Calculated properties

Task: estimate the LDA result for InH<sub>2</sub>F [P4/mmm] (+1.5% [001] uniaxial strain).
Answer: density of electronic states g(E) within roughly 0.2 eV on either side of the Fermi level 0.071 states/eV per atom, ΔE vs. the undeformed cell 2.585 meV atom⁻¹ and uniaxial stress (+ tensile, − compressive) 3.546 GPa

Q: What does PBE give for LaBiFe2O6 [R3]?
A: The directionally averaged hole effective mass (harmonic mean) is 2.894 m₀ and the maximum spin magnetic moment on a single atom is 3.696 μ_B.

Q: What does PET-OMat-S (machine-learned potential) give for ordered Sn<sub>0.5</sub>Ge<sub>0.25</sub>Si<sub>0.25</sub> [R3m] ((0001) in-plane biaxial strain of +2.4%)?
A: The ΔE vs. the undeformed cell is 11.12 meV atom⁻¹ and the half-trace of the in-plane stress tensor (compression negative) is 2.412 GPa.

Q: What does SevenNet-l3i5 (machine-learned potential) give for CoNi<sub>3</sub>Sn<sub>8</sub> [P4/mmm]?
A: The E<sub>f</sub> is -0.16 eV/atom.

Task: estimate the PBEsol result for Hf<sub>2</sub>Ti<sub>3</sub>NbN<sub>6</sub> [Cm].
Answer: E<sub>f</sub> -1.77 eV/atom

Task: estimate the GW (G0W0 from PBE) result for In<sub>2</sub>GaP<sub>3</sub> [P3m1] ((0001) in-plane biaxial strain of +2%) (remark: doubtful: a single step from semilocal orbitals may not be sound here).
Answer: calculated electronic band gap 0.69 eV

Task: estimate the PBE+D3 result for InGa<sub>2</sub>N<sub>2</sub>Sb [P3m1] (remark: without LO-TO splitting).
Answer: maximum zone-center phonon frequency (no LO-TO splitting) 616 1/cm

Q: What does mBJ give for Sr<sub>3</sub>HfTiO<sub>7</sub> [I4mm]?
A: The directionally averaged hole effective mass (harmonic mean) is 1.666 m₀.

Task: estimate the r²SCAN result for RbPbI<sub>2</sub>Br [Pmmm] (pressure: 1.5 GPa, input structure: P21/m).
Answer: calculated electronic band gap 2.36 eV

Task: estimate the r²SCAN result for TiHf<sub>2</sub>NbO<sub>8</sub> [P2] (+1.5% strain along the [010] axis, no transverse cell relaxation).
Answer: magnetization M 0.08 μ_B/atom

Q: What does LDA give for Li6S2HI [C2] (remark: doubtful: it includes the strain energy of another functional's geometry)?
A: The E<sub>f</sub> is -1.14 eV/atom.

Q: What does LAK give for ThZn2 [P6/mmm] (+2.4% shear strain between [1-100] and [11-20])?
A: The density of electronic states g(E) within roughly 0.2 eV on either side of the Fermi level is 1.017 states/eV per atom.

Task: estimate the PBEsol result for KInZr2O6 [P4/mmm] (at 5 GPa).
Answer: mean atomic volume 13.3 Å3/atom

Task: estimate the PBEsol+D3 result for LaAgO<sub>2</sub> [P-6m2] ((0001) in-plane biaxial strain of -3%).
Answer: Fermi-level density of states 0.044 states/eV per atom

Q: What does PBEsol give for PbSrZrSnO<sub>6</sub> [P4/mmm] (at 7.5 gigapascals)?
A: The mean atomic volume is 13.3 Å3/atom.

Q: What does rev-vdW-DF2 give for a sheet of Ge2SeTe?
A: The directionally averaged hole effective mass (harmonic mean) is 0.138 m₀.

Q: What does PBEsol give for ordered W<sub>0.75</sub>Mo<sub>0.25</sub>O<sub>3</sub> [P4] (under biaxial strain of -3.6% in the (100) plane, other dimensions fixed)?
A: The calculated smallest direct gap is 0.871 eV.

Q: What does PBE give for HfVSe4 [P21/c]?
A: The magnetization M is 0.18 μ_B/atom.

Q: What does GFN1-xTB (tight binding) give for ordered Al<sub>0.5</sub>Ga<sub>0.5</sub>As [Cm] (ordered, space group Cm, 56% unlike pairs)?
A: The mean atomic volume is 22.8 Å3/atom.

Task: estimate the PBE result for Y<sub>6</sub>Fe<sub>4</sub>Pd<sub>13</sub> [Im-3m].
Answer: E<sub>f</sub> -0.59 eV/atom

Q: What does HSE06@PBE give for ordered Hg<sub>0.5</sub>Cd<sub>0.5</sub>S [P6<sub>3</sub>mc]?
A: The calculated electronic band gap is 1.12 eV.

Q: What does PET-OMat-S+D3(BJ) (machine-learned potential) give for ordered InSe<sub>0.5</sub>S<sub>0.5</sub> [P-6m2]?
A: The B<sub>0</sub> is 31 GPa.

Q: What does HSE06 give for ordered W<sub>0.5</sub>Mo<sub>0.5</sub>Se<sub>3</sub> [Pmma] (at 2 gigapascals)?
A: The calculated electronic band gap is 0.00 eV.

Q: What does HSEsol give for rhombohedral perovskite rubidium germanium triiodide (under biaxial strain of +3% in the (10-10) plane, other dimensions fixed)?
A: The calculated smallest direct gap is 0.920 eV.

Q: What does PBE give for Ga<sub>5</sub>InN<sub>6</sub> [P4/mmm]?
A: The calculated electronic band gap is 0.00 eV.

Q: What does PBEsol give for TaMoN<sub>2</sub> [Imm2]?
A: The longest Ta bond length in the first coordination shell is 2.204 Å.

Task: estimate the Stillinger-Weber (force field) result for ordered Cd<sub>0.5</sub>Zn<sub>0.5</sub>S [P3m1] ((0001) in-plane biaxial strain of -4.5%).
Answer: mean atomic volume 20.9 Å3/atom

Task: estimate the PBEsol result for CaCu5-type SrCu<sub>5</sub> ((0001) in-plane biaxial strain of -1%).
Answer: density of electronic states g(E) within roughly 0.2 eV on either side of the Fermi level 0.499 states/eV per atom, ΔE vs. the undeformed cell 1.493 meV atom⁻¹ and half-trace of the in-plane stress tensor (compression negative) -1.364 GPa

Task: estimate the SevenNet-0 (machine-learned potential) result for Ta<sub>2</sub>WRu<sub>9</sub> [P4/mmm] ((001) in-plane biaxial strain of -1%).
Answer: ΔE vs. the undeformed cell 1.403 meV atom⁻¹ and half-trace of the in-plane stress tensor (compression negative) -1.510 GPa

Task: estimate the PBEsol result for HfPtS<sub>4</sub> [P-4m2].
Answer: mean atomic volume 18.1 Å3/atom

Q: What does EAM (force field) give for NiAgCu<sub>2</sub> [P4mm] (remark: without LO-TO splitting)?
A: The maximum zone-center phonon frequency (no LO-TO splitting) is 246 1/cm.

Task: estimate the r²SCAN result for Ba<sub>3</sub>Zr<sub>2</sub>TiO<sub>9</sub> [P4/mmm] (+0.5% [110] uniaxial strain).
Answer: lattice parameter a 4.159 Å, lattice constant c 12.36 Å, mass per unit volume 6.108 g/cm3, average nearest-neighbour interatomic distance 2.211 Å, shortest Ba–neighbor distance in the first coordination shell 2.846 Å and longest Ba bond length in the first coordination shell 2.978 Å